First-principles data

ZB InP, phosphorus monovacancy (V_P), N_defect = 1e20 cm^-3, charge state +3, free-carrier scattering omitted
functional: r2SCAN + T-matrix and Boltzmann transport
remark: this method missed its lab check on dopants that give free carriers; the defect's scattering is probably a little low; a lower structure may have been missed; this charge state may not be the stable one
lattice contribution to the thermal conductivity at 200 K: 20.7 W/m·K
lattice contribution to the thermal conductivity at 400 K: 12.7 W/m·K
lattice contribution to the thermal conductivity at 600 K: 9.32 W/m·K

pristine W(110), reaction Ru(EtCp)2 → C14H17Ru* + H* (by C-H scission; Ru(EtCp)2 = bis(ethylcyclopentadienyl)ruthenium), in-plane cell area 1.13 nm²
functional: rev-vdW-DF2//r2SCAN+rVV10
remark: r2SCAN+rVV10 missed its lab check on barriers; crowded by its periodic images
transition-state energy referenced to the reactants at infinite separation: -3.46 eV

methylated amorphous SiO2 as a model for SiOCH, with 2.8 Si–CH3 nm⁻² and 1.4 OH nm⁻², reaction O-H* + Ru(tmm)(CO)3 → O-Ru(CO)3(tmm·H)* (Ru(tmm)(CO)3 = tricarbonyl(trimethylenemethane)ruthenium) at a full inhibitor layer of acetic acid (bound by AcOH + OH* → C2H3O2* + H2O; 0.7 per nm²), supercell area 1.45 nm², p_gas = 10 Pa
functional: transition-state theory on ωB97M-V//r2SCAN+rVV10
remark: not checked against measurements; one patch of a glass that a learned potential made; the slab may have a lower form; with estimated vibrations
base-10 logarithm of the unimolecular rate constant from the adsorbed state in s⁻¹ at 250 °C: -12.9

4H-SiC, chromium dopant on a silicon site (CrSi), 4H polytype, charge 0, spin 1, on the quasi-cubic site of Si, about C3v symmetry, nucleus: C with 4 Si at 1.89 to 1.90 Å, 3.11 Å from the atom with the most spin
functional: r2SCAN on HSE06 geometries
remark: in a test radical the isotropic part was over 25% off the all-electron value
carbon-13 contact hyperfine coupling: -1.04 MHz
¹³C anisotropic hyperfine parameter b (A∥ = a + 2b): 0.85 MHz

SiGe (F-43m), recoiling Si atom, bonded to 4 Ge, 144-atom cell at 0 K, kicked along [0.27 -0.77 1], 48° from pointing at a bonded neighbour, on a line that passes 1.0 Å from the Si atom 3.8 Å ahead, one trajectory after a recoil of 11.9 eV
functional: PBEsol on r2SCAN geometries
remark: not checked against measurements
highest potential energy of any trajectory frame, referenced to the ideal crystal: 8.21 eV

amorphous mixed oxide of indium, gallium and zinc in the atomic proportions 4:1:1, In atom (bonded to 6 O at 2.14 to 2.30 Å) (the lower in coupling of 2 such), defect-free, melt-quenched sample 4
functional: LAK on r2SCAN geometries
remark: such values missed their lab check, which had only other elements; a learned potential made the glass; the sign means little, as η is near 1
¹¹⁵In NQCC (C_Q): -98 MHz

bare germanium (001) wafer surface, 2×1 reconstructed, reaction AsH3(g) → AsH2* + H* (dissociative adsorption; AsH2 goes to the Ga atom and H to the Ge atom) at the two atoms of one dimer (bare Ge and bare Ga), in-plane supercell area 2.56 nm²
functional: transition-state theory on HSE06-D3(BJ)//r2SCAN+rVV10
remark: r2SCAN+rVV10 missed its lab check on barriers; a higher saddle may lie on the way; the adsorbed state is at another site
log10 k_ads→TS (k in s⁻¹) at 300 °C: 5.9
log10 k_ads→TS (k in s⁻¹) at 400 °C: 6.9
log10 k_ads→TS (k in s⁻¹) at 500 °C: 7.7

wurtzite ZnO, vacancy–tin defect pair (VO–SnZn), in the q = +2 charge state
functional: DFT (r2SCAN)
remark: such values missed their lab check
average change in oxygen 1s binding energy from its perfect-crystal value for 3 atoms 2.5 Å from the defect center (initial-state approximation): 1.33 eV
O 1s XPS binding energy shift from the pristine host (initial-state approximation, one atom 3.0 Å away from the defect center): 1.04 eV
average change in oxygen 1s binding energy from its perfect-crystal value for 3 atoms 3.3 Å from the defect center (initial-state approximation): 0.96 eV
average change in oxygen 1s binding energy from its perfect-crystal value for 2 atoms 3.7 Å from the defect center (initial-state approximation): 0.92 eV
average change in oxygen 1s binding energy from its perfect-crystal value for 2 atoms 3.9 Å from the defect center (initial-state approximation): 0.91 eV

adsorbed Pd monomer on fully H-capped Si(111) (one H per topmost Si), surface reaction allowed
functional: HSE06+D3(BJ)//r2SCAN+rVV10
remark: the same calculation in r2SCAN+rVV10 missed its lab check; it reacts with the surface, and a lower structure may well be missing
adatom adsorption energy vs. free atom, sign chosen so that positive means bound: 3.04 eV

substrate-free ZrO2 film with a thickness of 6 cation layers, cut parallel to the (001) plane of the polar Pca21 crystal, c is the polar axis, NH on O sites at 1 per 27 Å² on each surface, faces assigned from the as-cleaved polarization
functional: one-shot HSE06 on r2SCAN+rVV10 orbitals and geometries
remark: not checked against measurements; the film left that phase as it relaxed, and what it became depends on the search; sensitive to the arrangement of H; the k-mesh can miss a band edge
ionisation potential at the positive polar surface: 6.09 eV
ionization energy of the negative polar surface: 6.09 eV
electron affinity χ of the positively poled surface: 2.02 eV
electron affinity of the negative polar surface: 2.01 eV
theoretical bandgap energy (counting any surface states): 4.08 eV

isolated neutral B–Na diatomic system, lowest electronic state identified
functional: scalar-relativistic r2SCAN
HOMO energy at 0.25 Å: -6.01 eV
HOMO energy at 0.3 Å: -5.63 eV
HOMO energy at 0.35 Å: -4.01 eV
HOMO energy at 0.4 Å: -3.90 eV
HOMO energy at 0.45 Å: -3.94 eV
HOMO energy at 0.5 Å: -4.06 eV

Ge(100)-2×1 saturated with one SH and one H per dimer (SH groups aligned on one side of the row), band of the bend of GeH bonded to three Ge (8 modes per cell), 1.3 nm² per periodic cell
functional: rev-vdW-DF2
intensity-weighted mean harmonic frequency: 511 1/cm